Calculations on BeGeAs<sub>2</sub> (I-42d, No. 122) with DFT (PBEsol) yield a formation energy of -0.16 eV per atom.
Calculations on Be2SnGeAs4 (I-4) (+2% biaxial strain in the (001) plane, other dimensions held) with r2SCAN meta-GGA yield a theoretical band gap of 0.93 eV.
Calculations on Pt<sub>4</sub>NiHg (P4/mmm, No. 123) with HSE06 hybrid DFT yield a volume of 15.3 Å³ per atom.
With DFT (PBEsol), we obtain for WVGe<sub>2</sub>Si<sub>2</sub> (Cm, No. 8) a longitudinal speed of sound in a polycrystal of 6.651 km/s, a transverse speed of sound in a polycrystal of 4.146 km/s and an elastic Debye temperature of 567.6 K.